Computed values

Within PBE, tetragonal scheelite BiVO₄ in I4₁/a is found to have an E_f of -2.0 eV per atom.
Within r2SCAN+rVV10, MoSeTe in P6̄m2 is found to have an E_f of -0.5 eV per atom.
Within PBE+U, Rb₂NiSi₂O₆ in C222₁ is found to have an E_f of -2.6 eV per atom.
Ge₂Ga₂Se₅ in P3̄m1 was studied in LDA, where its E_f equals -0.4 eV per atom.